Calculated properties

DFT-PBEsol gives the V$_{2}$MoCr (1 1 0) surface (P4/mmm, tetragonal) (thickness t = 8.4 Å) a work function of 4.73 eV. LAK predicts that a neutral missing Sb atom ($\mathrm{v_{Sb}}$) (next to 2 Se and 4 Te) in a sheet of Sb$_{2}$SeTe$_{2}$ (20 atoms per supercell) (remark: doubtful) has a work function of 4.94 eV. DFT-PBEsol predicts that neutral Cu at an interstitial site ($\mathrm{Cu_{i}}$) in Ba$_{3}$NiSb$_{2}$O$_{9}$ (P$\bar{3}$m1, trigonal) (30 atoms per supercell) (remark: doubtful: the moment doesn't fit the electron count, so bands are partly filled on this k-mesh) has a density of states within about 0.4 eV of the Fermi level of 0.163 states/eV per atom, a spin polarisation near the Fermi level of -71.94 %, a net spin moment of the cell of 3.288 μB and a largest spin moment on one atom of 1.501 μB. DFT-r2SCAN gives ordered Ga$_{0.375}$Al$_{0.625}$As (Pmm2, orthorhombic) a computed widest gap near the Fermi level of 1.734 eV and a computed gap between filled and empty levels of 1.734 eV. DFT-PBEsol gives Mg substituting for In in La4InGa2 (R-3m) (1 in 4) a density of states within about 0.4 eV of the Fermi level of 0.927 states/eV per atom. PBEsol+DMFT gives a neutral P antisite on the Rh site ($\mathrm{P_{Rh}}$) in CaRhCoP$_{2}$ (I$\bar{4}$m2, tetragonal) (25 atoms per supercell) a largest lasting moment of a d shell in the paramagnet of 0.547 μB and a largest instantaneous moment of a d shell of 1.429 μB. HISS predicts that the SrHN (1 1 0) surface (I4mm, tetragonal) (thickness t = 15.9 Å) (remark: doubtful: it includes the strain energy of another functional's geometry) has a surface energy of 0.23 J/m². MACE-MPA-0 (machine-learned potential) gives Zr$_{2}$NbBi (P4/mmm, tetragonal) a volume of 22.2 Å³ per atom.